Computed values

Crystal, Method, Shortest bond from adsorbate Ir to surface Ir [Å], Ir-O bond length within the adsorbate [Å]
IrO adsorbed on the Ir (100) facet, rev-vdW-DF2, 2.56, 1.70